Calculated properties

[r2SCAN] amorphous oxide with a metal composition of In:Ga:Zn = 3:2:1, In atom (bonded to 6 O; 3.47 Å from the defect) at interstitial H (charge -1; as H on metal; nearest metals In at 1.8 Å, In at 2.2 Å, Zn at 2.8 Å, In at 3.2 Å and Ga at 3.4 Å) (remark: not checked against measurements; a learned potential made the glass; usually not the lowest form at this charge; without the cell's charged background, about 0.2 eV higher per unit of positive charge; with the core hole its sign may differ): In 1s XPS binding energy shift (initial-state approximation) referenced to the mean of all In sites in the defect-free film = -0.32 eV, initial-state contribution to the In 1s binding energy shift, referenced to the same atom with no defect present = -0.22 eV
[HSE06] rhombohedral Pb2ZrTiO6 (#160), Pt replacing Pb, Wyckoff 3a site with 9 O neighbours, mean distance 2.77 Å, chemical potentials set to the elemental phases (remark: a hybrid suits this metal reservoir poorly; not checked against measurements): formation energy ΔEf with the Fermi level at the center of the bandgap = 2.15 eV, favored charge state for the Fermi level at the gap center = 0.00 e, defect formation energy at the valence band maximum (q = +4) = 0.12 eV, defect formation energy at the valence band maximum (q = +2) = 0.49 eV, defect formation energy at the valence band maximum (q = 0) = 2.15 eV
[transition-state theory on r²SCAN+rVV10] isolated Ti adatom on Pt(111) under 1.5% biaxial compressive strain (remark: not checked against measurements; the program warned about an electronic state): single-path hopping rate in the most favourable direction at 25 °C = 7.6e+08 s⁻¹, single-path hopping rate in the most favourable direction at 100 °C = 4.3e+09 s⁻¹, single-path hopping rate in the most favourable direction at 250 °C = 3e+10 s⁻¹, single-path hopping rate in the most favourable direction at 400 °C = 9e+10 s⁻¹
[r2SCAN] a Si vacancy near the interface of Si2N2O on Si(001), 9.0 Å into the Si from interface 2, at a site bonded to 4 Si (remark: one site in one model; one charge is only metastable; a nearby site is lower; a lower state of another sort isn't counted; a broken-symmetry spin state; the same calculation in HSE06 missed its lab check): (+1/0) charge transition level above the Si VBM = -0.02 eV
[r²SCAN+rVV10//rev-vdW-DF2] CHCHCC(a) → CHCC(a) + CH(a), Ti5Si3(0001), Si/Ti termination (remark: the same calculation in rev-vdW-DF2 missed its lab check; run without spin, with rev-vdW-DF2's change with spin added; the program warned about an electronic state; a much lower path may exist): barrier height from the adsorbed reactant to the transition state = 1.62 eV
[DD-PBE0 on HSE06 geometries] monoclinic HfO2 (#14), complex of Nb replacing Hf and the F interstitial, charge -2, spin 1, about C1 symmetry, nucleus: Hf with 7 O at 2.00 to 2.32 Å, 3.8 Å from the atom with the most spin: integrated spin magnetization in the atom's Voronoi volume = 0.015 electrons
[HSE06 + transition-state theory with a kT/h prefactor] O monovacancy close to the am-SiO2/beta-Ga2O3(-201) heterointerface, 2.9 Å into the β-Ga2O3 from interface 1, total charge +2, reaction: H in the O vacancy + H on a nearby anion → the vacancy + H2 (remark: one path at one site in one model; not checked against measurements): log10 of the ZPE-corrected forward rate constant in s⁻¹ at 125 °C = 6.6, log10 of the ZPE-corrected forward rate constant in s⁻¹ at 400 °C = 9.4, log10(k_rev/s⁻¹) with zero-point energy correction at 125 °C = 8.7, log10(k_rev/s⁻¹) with zero-point energy correction at 400 °C = 10.7
[RPBE on r²SCAN geometries] V2AlC (P63/mmc), Pt migration by the vacancy mechanism, on Al's site, paired with a vacancy of Al (remark: the same calculation in r2SCAN missed its lab check): activation energy of diffusion at a fixed vacancy concentration = 0.91 eV